DFT results

HgInAsSe (R3m)
functional: HISS
computed maximum bandgap in the neighbourhood of the Fermi energy: 0.528 eV
computed HOMO-LUMO gap: 0.528 eV

FeRh2Ge (iron rhodium germanide), slab cut parallel to the (100) plane, thickness ≈ 8 Å, indices referred to the ordered cell, Mn substituted for the outermost Fe
functional: HSE06 hybrid DFT
average DOS within approximately ±0.2 eV of the Fermi level: 0.371 states/eV per atom
spin polarization near the Fermi level: -11.27 %
largest on-site spin moment: 4.477 Bohr magnetons

orthorhombic ZrRhGe (zirconium rhodium germanide) (#62)
functional: DFT-LDA
average DOS within approximately ±0.4 eV of the Fermi level: 0.645 states/eV per atom

rock salt ScS (#225), F_S center, 1 in every 16 substituted
functional: r2SCAN meta-GGA
unit cell dimension a: 5.208 Å
relative variation of the volume per atom: -0.114 %

tetragonal MgCe2Si2 (magnesium cerium silicide) (#127)
functional: DFT (PBEsol)
remark: doubtful: the average over energy may be far from the value at the Fermi level itself, and can even change the other way
spin polarization near the Fermi level: 44.67 %

monoclinic Au3Sb2 (gold antimonide) (#14), Ga_Au center (6-fold site), 1 in every 18 substituted
functional: DFT (PBEsol)
average DOS within approximately ±0.4 eV of the Fermi level: 0.356 states/eV per atom

cubic Rh-Ni-Zn compound RhNiZn2(110) surface (#225), film 8.2 angstroms in thickness
functional: DFT (PBEsol)
average DOS within approximately ±0.2 eV of the Fermi level: 0.540 states/eV per atom

tetragonal Ba-Ag-Sn compound BaAgSn(100) surface (#129), film 9.7 angstroms in thickness
functional: HSE06 hybrid DFT
work function Φ: 3.0 eV

monoclinic Ag2 Mg1 S1 Se3 Si1 (#8), Hg_Ag center, 1 in every 8 substituted
functional: r2SCAN meta-GGA
remark: doubtful: a label or description may not fit the structure that was computed
average nearest-neighbor distance at the 4-coordinate dopant site: 2.812 Å

tetragonal Zr6Sn2O (zirconium tin oxide) (#128), neutral V_Sn center, 36 atoms/cell
functional: rev-vdW-DF2
average DOS within approximately ±0.4 eV of the Fermi level: 0.816 states/eV per atom

monoclinic La2AgF8 (lanthanum silver fluoride) (#12)
functional: DFT (PBEsol)
average volume per atom: 17 Å3/atom

monoclinic Br1 Cs1 Hg1 I2 (#11)
functional: DFT (PBEsol)
remark: without LO-TO splitting
highest-frequency Γ mode without LO–TO splitting: 159 cm⁻¹

monoclinic Sr2CoReO6 (strontium cobalt rhenium oxide) (#14), (010)-oriented surface, film 5.5 angstroms in thickness
functional: HSE06 hybrid DFT
remark: not the ground state
largest on-site spin moment: 2.462 Bohr magnetons

chalcopyrite AgAlSe2 (I-42d), V substituting for Ag, 25% V
functional: rSCAN
M_tot per cell: 3.958 Bohr magnetons
largest on-site spin moment: 2.989 Bohr magnetons

orthorhombic Cr1 O8 Sb1 Sc2 (#65)
functional: N12
largest on-site spin moment: 1.083 Bohr magnetons

tetragonal BaMgO2 (barium magnesium oxide) (#129), S_O center (6-fold site), 1 in every 16 substituted
functional: CAM-B3LYP
computed maximum bandgap in the neighbourhood of the Fermi energy: 7.093 eV
computed HOMO-LUMO gap: 7.093 eV

FeCo2Al3 (P4/mmm), (101) surface, 5.4 Å film
functional: DFT (PBEsol)
work function Φ: 4.3 eV

V5Ni (Cmmm)
functional: DFT (PBEsol)
average DOS within approximately ±0.2 eV of the Fermi level: 1.135 states/eV per atom
Hill-averaged shear modulus GH: 62.68 GPa
Hill Young's modulus EH: 170.7 GPa
Voigt-Reuss-Hill Poisson ratio ν_VRH: 0.362
polycrystalline P-wave velocity: 6.443 km/s
speed of sound (shear waves, polycrystal): 2.998 km/s

cubic Ti-V-Rh-Ga compound TiVRhGa (#216)
functional: DFT (PBEsol)
remark: without LO-TO splitting
highest-frequency Γ mode without LO–TO splitting: 267 cm⁻¹

Ca2RuIrO6 (C2/m)
functional: rMS-RPBEl
computed E_gap: 0.0 eV

cubic V-Al compound V3Al (#223), Ir_Al center, 1 in every 8 substituted
functional: SOGGA
remark: doubtful: it includes the strain energy of another functional's geometry
substitution energy: -1.9 eV

Mg4PtCu (I422), neutral Cu vacancy, 48-atom cell, from the pure elements
functional: DFT (PBEsol)
remark: doubtful
E_f: 0.8 eV

LaHfRh2 (P4/mmm), (110) surface, 6.9 Å film
functional: r2SCAN meta-GGA
work function Φ: 3.2 eV

W2Mo4AlGa (Pmmm)
functional: PET-OMAD-S (machine-learned potential)
speed of sound (shear waves, polycrystal): 3.293 km/s
θD from the mean sound velocity: 442.9 K

monoclinic LaAlTe2 (lanthanum aluminum telluride) (#6), P_Te center (next to 1 Al), 1 in every 12 substituted
functional: HSE06 hybrid DFT
computed maximum bandgap in the neighbourhood of the Fermi energy: 0.413 eV
computed HOMO-LUMO gap: 0.000 eV

tetragonal MnBeSe2 (manganese beryllium selenide) (#115)
functional: PBEsol+SOC
net spin moment: 1.2 Bohr magnetons per atom

Ti4Fe (I4/m), (100) surface, 3.5 Å film
functional: DFT-LDA
remark: doubtful: it includes the strain energy of another functional's geometry
surface energy γ: 2.5 J m-2

Rb2PdBr4Cl2 (I4/mmm)
functional: ωB97X
computed maximum bandgap in the neighbourhood of the Fermi energy: 5.973 eV
computed HOMO-LUMO gap: 5.973 eV

trigonal Sc-Pt-Sn compound Sc2Pt3Sn(10-10) surface (#164), film 8.0 angstroms in thickness
functional: r2SCAN meta-GGA
mean nearest-neighbour (NN) spacing: 2.684 Å
geometric slab thickness excluding atomic radii: 6.511 Å
smallest interatomic separation: 2.636 Å

Mg3Sc4Al (P4/mmm)
functional: vdW-DF2
remark: doubtful: it includes the strain energy of another functional's geometry
ΔHf: -0.2 eV atom⁻¹

tetragonal As4 In5 P1 (#139)
functional: MACE-MPA-0 (machine-learned potential)
K0: 66 GPa

tetragonal Ca-La-Au compound CaLa4Au5 (#123)
functional: PET-OMAD-S (machine-learned potential)
Hill-averaged shear modulus GH: 14.94 GPa
Hill Young's modulus EH: 41.63 GPa
elastic constant C11: 79.28 GPa
elastic constant C12: 56.41 GPa
elastic constant C13: 56.06 GPa
elastic constant C33: 88.37 GPa